| Formula | Functional | Minimum Ti-C distance to the leaving ligand in the reactant [angstrom] | r_max(Ti–C), leaving ligand, reactant [angstrom] | Cumulative Wiberg-Mayer bond order of the leaving ligand to the remaining fragment | Bader charge of the leaving ligand in the reactant [e] | Bond snapping energy (electronic, unrelaxed fragments) [kJ mol⁻¹] |
|---|---|---|---|---|---|---|
| the gas-phase reaction Ti(allyl)Cl3 → TiCl3 + allyl | PBE0-D3(BJ) | 2.168 | 2.451 | 1.16 | -0.26 | 240 |